Simulation summary

| compound | system | method | remark | result |
|---|---|---|---|---|
| isolated slab with 4 metal-atom layers built from bulk P21/c Hf$_{0.5}$Zr$_{0.5}$O$_{2}$ in the (111) orientation | Hf and Zr alternating from plane to plane, clean and uncapped | HSE06 on r²SCAN+rVV10 geometries | not checked against measurements; the k-mesh can miss a band edge | E$_{vac}$ − E$_{CBM}$(bulk) averaged over both faces 2.64 eV |
| free-standing (001) slab of polar orthorhombic (Pca21) ZrO$_{2}$ with 6 cation layers | polar c axis, 1×2 supercell, 1 OH⁻ adsorbed on the positive surface and as many H⁺ on the negative surface per 53 Å² cell | r²SCAN+rVV10 | not checked against measurements; sensitive to the arrangement of H; the k-mesh can miss a band edge | E$_{ea}$ relative to the bulk conduction-band edge (positively polarised face) 3.84 eV; electron affinity from the bulk CBM at the negative polar surface 2.63 eV |
| freestanding HfO$_{2}$ membrane with (001) faces and 8 cation layers, derived from the antipolar orthorhombic Pbca polymorph | bare slab, Miller indices for a 10.0 × 5.2 × 5.0 Å cell | r²SCAN+rVV10 | not checked against measurements; the k-mesh can miss a band edge | E$_{vac}$ − E$_{CBM}$(bulk) averaged over both faces 2.96 eV |